Computed values

Calculations on SrTiF$_6$(11-20) surface [R-3m] (10.7 Å thick film) with DFT-HSE06 yield an EA of 4.45 eV.
With DFT-r2SCAN, we obtain for Co$_3$NiAl$_3$(11-20) surface [R3m] (4.0 Å thick film) a net magnetization of 0.86 μB/atom.
With DFT-PBEsol, we obtain for CaAg$_2$Ga$_2$ [I4/mmm] a DOS within ~0.4 eV of E$_F$ of 0.480 states/eV per atom.
With DFT-r2SCAN, we obtain for FeCo$_3$Pd$_3$(100) surface [Imm2] (5.3 Å thick film) a WF of 4.31 eV.
Calculations on Pt-site Zn in RhPt$_3$Al$_4$ [R3] (1 out of 12) with rev-vdW-DF2 (remark: doubtful: it includes the strain energy of another functional's geometry) yield an energy of substitution of 1.27 eV.
Calculations on the (100) surface of ThPt2 [I4/mmm] (8.3 Å film) with DFT-PBEsol yield a DOS within ~0.2 eV of E$_F$ of 0.576 states/eV per atom.
With DFT-r2SCAN, we obtain for AuCu$_5$Sn$_6$(11-20) surface [P-31m] (7.2 Å thick film) a DOS within ~0.2 eV of E$_F$ of 0.520 states/eV per atom.
With DFT-r2SCAN, we obtain for a neutral Pd-on-Ag antisite in ScPd2AgGa2 [P-3m1] (36-atom cell) a DOS within ~0.4 eV of E$_F$ of 0.416 states/eV per atom.
With DFT-r2SCAN, we obtain for Mo$_2$W$_2$Cr$_9$ [R3m] an E$_f$ of 0.30 eV/atom.
Calculations on Mg-site Ca (5-fold site) in Mg$_3$BN$_3$ [P4/mmm] (1 out of 24) with GW (G0W0@HSE06) yield a calculated widest DOS gap near the Fermi level E$_F$ of 1.519 eV and a calculated occupied-unoccupied gap of 1.519 eV.
With DFT-r2SCAN, we obtain for Pd$_3$Ni$_2$(010) surface [C2/c] (13.1 Å thick film) a DOS within ~0.2 eV of E$_F$ of 0.802 states/eV per atom, a spin polarization P close to the Fermi level of -59.01 % and a maximum local spin moment of 1.154 μ_B.
Calculations on Ag$_2$HgGeS$_2$Te$_2$(110) surface [Fmm2] (15.0 Å thick film) with DFT (LDA) yield an ionization potential (IP) of 5.07 eV.